Calculated properties

formula & symmetry & functional & result \\
\hline
intermetallic Mg6Rh5Pt & No. 71 & r2SCAN & mean Mg Bader volume 5.1 Å3; mean Rh Bader volume 24.1 Å3; mean Pt Bader volume 26.7 Å3 \\
tantalum platinum selenide Ta2PtSe6 & No. 12 & r2SCAN+rVV10 & mean Pt Bader volume 20.6 Å3; mean Ta Bader volume 13.0 Å3; mean Se Bader volume 25.7 Å3 \\
chromium tin telluride Cr4SnTe8 & No. 166 & r2SCAN+rVV10 & mean Cr Bader volume 12.1 Å3; mean Sn Bader volume 23.7 Å3; mean Te Bader volume 37.7 Å3 \\
C26H26O8 & No. 2 & r2SCAN+rVV10 & mean C Bader volume 9.9 Å3; mean H Bader volume 5.5 Å3; mean O Bader volume 16.6 Å3 \\
potassium manganese uranium telluride K2MnU2Te6 & No. 12 & r2SCAN+rVV10 & mean K Bader volume 23.0 Å3; mean Mn Bader volume 14.7 Å3; mean U Bader volume 22.8 Å3; mean Te Bader volume 48.2 Å3 \\
intermetallic Y2RhAu & No. 123 & r2SCAN & mean Y Bader volume 15.1 Å3; mean Rh Bader volume 27.4 Å3; mean Au Bader volume 28.4 Å3 \\
ordered Mg0.5Hg0.5S & No. 160 & r2SCAN & mean Mg Bader volume 6.5 Å3; mean Hg Bader volume 24.9 Å3; mean S Bader volume 32.9 Å3 \\
intermetallic YPd2Au3 & No. 44 & r2SCAN & mean Y Bader volume 14.7 Å3; mean Pd Bader volume 17.3 Å3; mean Au Bader volume 20.4 Å3 \\
calcium gold silicide Ca2Au5Si & No. 107 & r2SCAN & mean Ca Bader volume 15.2 Å3; mean Au Bader volume 29.0 Å3; mean Si Bader volume 10.6 Å3 \\
cubic Ba2BiTaO6 & - & r2SCAN & mean Ba Bader volume 24.0 Å3; mean Bi Bader volume 16.3 Å3; mean Ta Bader volume 8.8 Å3; mean O Bader volume 14.4 Å3 \\
SnSbAs & Imm2 & r2SCAN+rVV10 & mean Sn Bader volume 24.2 Å3; mean Sb Bader volume 28.6 Å3; mean As Bader volume 26.2 Å3 \\
Ba2GeSb4S10 & No. 135 & r2SCAN+rVV10 & mean Ba Bader volume 26.4 Å3; mean Ge Bader volume 12.1 Å3; mean Sb Bader volume 22.4 Å3; mean S Bader volume 28.6 Å3 \\
potassium cadmium plutonium bromide KCdPuBr6 & No. 163 & r2SCAN+U & mean K Bader volume 23.3 Å3; mean Cd Bader volume 17.2 Å3; mean Pu Bader volume 21.7 Å3; mean Br Bader volume 42.8 Å3 \\
Cs3AsO3S & No. 11 & r2SCAN+rVV10 & mean Cs Bader volume 34.9 Å3; mean As Bader volume 9.4 Å3; mean O Bader volume 17.7 Å3; mean S Bader volume 34.9 Å3 \\
Y10Au3As8O10 & I4 & r2SCAN & mean Y Bader volume 13.8 Å3; mean Au Bader volume 24.7 Å3; mean As Bader volume 25.5 Å3; mean O Bader volume 15.0 Å3 \\
vanadium molybdenum germanide V5MoGe2 & No. 115 & r2SCAN & mean V Bader volume 11.3 Å3; mean Mo Bader volume 16.9 Å3; mean Ge Bader volume 17.5 Å3 \\
intermetallic Cu5Au6In & No. 10 & r2SCAN & mean Cu Bader volume 11.3 Å3; mean Au Bader volume 18.8 Å3; mean In Bader volume 14.5 Å3 \\
Ca2GeTe3 & No. 71 & r2SCAN+rVV10 & mean Ca Bader volume 14.6 Å3; mean Ge Bader volume 21.0 Å3; mean Te Bader volume 43.9 Å3 \\
lithium actinium vanadium nitride LiAcVN3 & No. 63 & r2SCAN & mean Li Bader volume 2.8 Å3; mean Ac Bader volume 21.6 Å3; mean V Bader volume 7.0 Å3; mean N Bader volume 14.2 Å3 \\
titanium iron silicide TiFe6Si5 & No. 71 & r2SCAN & mean Ti Bader volume 8.1 Å3; mean Fe Bader volume 11.1 Å3; mean Si Bader volume 10.3 Å3 \\
lanthanum beryllium plutonium nitride LaBePuN3 & No. 2 & r2SCAN & mean La Bader volume 19.8 Å3; mean Be Bader volume 1.6 Å3; mean Pu Bader volume 17.5 Å3; mean N Bader volume 16.2 Å3 \\
TlHSeO3 & No. 2 & r2SCAN & mean Tl Bader volume 28.3 Å3; mean H Bader volume 1.5 Å3; mean Se Bader volume 15.5 Å3; mean O Bader volume 15.7 Å3 \\
Y4GeSeS2 & No. 10 & r2SCAN & mean Y Bader volume 15.7 Å3; mean Ge Bader volume 33.1 Å3; mean Se Bader volume 31.2 Å3; mean S Bader volume 28.5 Å3 \\
calcium rhodium iridium phosphide CaRhIrP2 & No. 12 & r2SCAN & mean Ca Bader volume 13.6 Å3; mean Rh Bader volume 19.0 Å3; mean Ir Bader volume 19.2 Å3; mean P Bader volume 18.4 Å3 \\